When a neutral Se vacancy (site 4 of 5) in In5Ga3Se5S3 (P1) (32-atom cell) is calculated with PBE+D3(BJ), the mean outward relaxation of the nearest neighbours around the defect is 0.168 angstrom and the largest host-atom relaxation distance is 0.823 angstrom.

When the (112̄0) surface plane of Cd₂CaAs₂ (P3̄m1) (6.6 Å film) is calculated with WC, the electron affinity is 3.99 eV.

We ran RPBE on the (112̄0) surface plane of PbIn (R3̄m) (10.5 Å film) and found that its electron work function is 3.45 eV.

We ran DFT (PBEsol) on the (110) surface plane of VTi₂C₂N (I4mm) (4.2 Å film) and found that its calculated band gap is 0.00 eV.

We ran AM05 on a neutral titanium-site vacancy (site 1 of 2) in TaWTiC₃ (Pm) (24-atom cell) and found that its electronic density of states near the Fermi level (within about 0.4 eV) is 0.298 states/eV per atom.

When the (100) surface plane of TaAsP (C2/m) (12.1 Å film) is calculated with DFT (r2SCAN), the mean nearest-neighbour (NN) spacing is 2.545 angstrom, the distance between the top and bottom atomic planes of the slab is 10.52 angstrom and the shortest interatomic contact is 2.404 angstrom.

When the (112̄0) surface plane of B₂NP (P3m1) (8.7 Å film) is calculated with MACE-MPA-0 (machine-learned potential), the surface energy per unit area is 0.30 J/m^2.

When PtTiSSe₃ (P3m1) is calculated with rev-vdW-DF2, the electronic density of states near the Fermi level (within about 0.4 eV) is 0.335 states/eV per atom.

When the (112̄0) surface plane of NbTaAsP (P3m1) (10.1 Å film) is calculated with DFT (PBE), the electronic density of states near the Fermi level (within about 0.2 eV) is 0.536 states/eV per atom.

When substitutional carbon on the arsenic site (site 4 of 4) in Al₃BAs₄ (P3m1) (1 in 16) is calculated with DFT (PBEsol), the substitution energy E_sub is 1.07 eV.

We ran DFT (PBE) on the (110) surface of Sc2InN3 (I4/mmm) (4.5 Å film) and found that its electron affinity is 2.99 eV.

When the (11-20) surface of BaCaF4 (R-3m) (6.3 Å film) is calculated with HSE06@PBE, the calculated smallest valence-to-conduction band gap at the same k-point is 7.228 eV.

We ran DFT (PBEsol) on neutral hydrogen at an interstitial site in AlInN₂ (Cm) (under +1% of biaxial strain in the (10-10) plane (on the ordered crystal's own axes), 32-atom cell, from the pure elements) and found that its E_f is 1.29 eV.

When a free-standing 2D crystal of W₂Se₃S (Cm) (2 layers) is calculated with DFT (LDA) (remark: doubtful), the electron affinity is 3.79 eV.

When a neutral tin-on-sulfur antisite defect (next to 2 Ge and 1 Si) in SnSiGe₂S₄Se₄ (Pm) (24-atom cell) is calculated with r2SCAN+rVV10, the electronic density of states near the Fermi level (within about 0.4 eV) is 0.209 states/eV per atom.

When neutral lithium at an interstitial site in yttrium oxide (R3̄c) (30-atom cell) is calculated with DFT (LDA), the cell spin magnetic moment is 1 μB and the maximum local spin moment is 0.069 μB.

When a sheet of MgTiO3 is calculated with DFT (PBE), the IP is 5.16 eV.

When the (110) surface of TiTaSi4 (F222) (4.1 Å film) is calculated with DFT (PBEsol), the electron work function is 4.19 eV.

We ran vdW-DF-cx on substitutional magnesium on the silicon site (next to 4 Si) in Ge₂Si₅C (I4̄) (1 in 20) (remark: doubtful: it includes the strain energy of another functional's geometry) and found that its substitution energy E_sub is 2.36 eV.

We ran DFT (PBE) on a neutral scandium-site vacancy in Ni₂ScSi₂ (I4/mmm) (25-atom cell, from the pure elements) and found that its E_f is 4.02 eV.

We ran DFT (PBEsol) on the (001) surface plane of lead fluoride (P2₁2₁2₁) (16.1 Å film) and found that its IP is 6.45 eV.

We ran MS2 on the (110) surface of CuZr2 (I4/mmm) (9.0 Å film) (remark: doubtful: it includes the strain energy of another functional's geometry) and found that its surface energy per unit area is 1.96 J/m^2.

When the (112̄0) surface plane of w-indium nitride (5.4 Å film) is calculated with MACE-MPA-0+D3(BJ) (machine-learned potential), the surface energy per unit area is 1.68 J/m^2.

We ran hybrid DFT (HSE06) on the (001) surface plane of rock-salt cesium bromide (Fm3̄m) (3.6 Å film) and found that its calculated band gap is 5.09 eV. Experimentally, bulk CsBr (CsCl type, Pm-3m) has a band gap of 7.3 eV (mostly low-temperature values).

We ran DFT (LDA) on the (112̄0) surface plane of AlBAsSb (R3m) (5.8 Å film) (remark: doubtful: it includes the strain energy of another functional's geometry) and found that its surface energy per unit area is 0.24 J/m^2.

We ran rev-vdW-DF2 on the (112̄0) surface plane of MoWTa (P3m1) (11.3 Å film) and found that its calculated band gap is 0.00 eV.

We ran DFT (PBEsol) on the (110) surface plane of PdYGe (F4̄3m) (9.1 Å film) (remark: doubtful: it includes the strain energy of another functional's geometry) and found that its surface energy per unit area is 1.13 J/m^2.

When Al₃CuNi (P3m1) is calculated with DFT (PBEsol) (remark: without LO-TO splitting), the highest-frequency Γ mode without LO–TO splitting is 386 cm⁻¹.

When the (100) surface plane of GeSiO₄ (Cmmm) (6.1 Å film) is calculated with DFT (PBE), the IP is 8.16 eV.

We ran DFT (PBEsol) on substitutional germanium on the silicon site (site 1 of 4) in Ti₂ZrNbSi₄ (Pm) (6.25% Ge) and found that its unit cell dimension a is 5.078 angstrom, its cell parameter along the b axis is 3.676 angstrom, its cell length c is 6.616 angstrom, its average distance from the impurity site to the 9 nearest atoms is 2.633 angstrom and its atomic volume change ΔΩ/Ω0 is 0.472 %.

We ran DFT (LDA) on substitutional silicon on the arsenic site in AgBaAs (P6₃/mmc) (1 in 8) and found that its calculated highest occupied to lowest unoccupied eigenvalue gap is 0.000 eV.

When the (001) surface plane of ST12 germanium (8.8 Å film, hydrogen-capped) is calculated with DFT (LDA), the IP is 4.78 eV.